DFT results

crystal	space group	system	functional	remark	result
ion-pair production in the gas phase (e + Ru(CO)(PF3) → Ru(CO)⁺ + PF3⁻ + e)	-	-	CCSD(T)//ωB97X-D3(BJ)	not checked against measurements; some of this molecule's thresholds have a large triples correction; a ground state's spin is unsure	0 K thermochemical limit for the reaction 9.87 eV
CdS	P63mc	I2 stacking fault on (0001), under 3% tensile strain along the plane's normal, counting the work against that constant stress	PBEsol on r2SCAN geometries	-	−eΔφ across the fault, going toward the cation face (φ = electrostatic potential) -0.049 eV
oxygen vacancy in amorphous In–Ga–Zn–O (In:Ga:Zn = 2:1:1)	-	simulation cell of 171 atoms, sample ID 4, Fermi level at the conduction band bottom, energies vs. ½O2	HISS	a learned potential made the glass; not checked against measurements; the highest saddle's energy is only estimated; corrected for the glass's own relaxation	ΔEf(min) + ΔEm(long-range) for charge state +2 3.81 eV
dissociation step *CH3N(C)CH → *CH3NC + *CH on the (110) facet of W	-	-	r2SCAN+rVV10//rev-vdW-DF2	not checked against measurements	ΔE of reaction with adsorbates at infinite separation -1.72 eV
incorporated water (one molecule, as H2O or two hydroxyls) in amorphous In-Ga-Zn-O with [In]:[Ga]:[Zn] = 5:1:3	-	at a site beside a void where it rests at charge 0 as two hydroxyls, with O bonded to In at 2.11 Å, Zn at 2.12 Å, In at 2.28 Å, and O bonded to Zn at 2.13 Å, In at 2.28 Å, Zn at 2.37 Å, Zn at 2.50 Å	r²SCAN	a learned potential made the glass; not checked against measurements, and a related check on crystals missed; one site in one model	dissociation energy ΔE_diss (intact molecule → two hydroxyls) -0.96 eV
one Ni atom on free-standing monolayer 1H-MoS2 with two S vacancies, one in each face and as close as they can be, at 6% biaxial tension	-	-	HSE06+rVV10 on r2SCAN+rVV10 geometries	the same calculation in r2SCAN+rVV10 missed its lab check	E_ads at the most favorable site, referenced to the isolated atom, positive for binding 4.50 eV; energy at the most stable site relative to an adatom on the pristine sheet -1.91 eV
antiparallel-stacked PtS2 bilayer (interlayer sliding, AbC AcB → AbC BaC)	-	at 1 GPa vertical pressure, sites listed from the bottom up, capitals for anions	LDA	the same calculation in r2SCAN+rVV10 missed its lab check	shear soliton width (Frenkel-Kontorova model) 2.39 nm
Au	Fm-3m	Al on Au's site at the intrinsic stacking fault on (111)	r2SCAN (VASP)	-	Bader charge of Al at the site nearest the fault plane 1.8 e; distance from Al on the site closest to the fault plane to its nearest Au neighbor 2.867 Å; off-site shift Δr(Al) at the site closest to the fault 0.01 Å; Bader charge on Al in the bulk-like region far from the fault 1.8 e; distance from Al to its nearest Au neighbor in the bulk-like region far from the fault 2.865 Å; off-center displacement of Al far from the fault 0.00 Å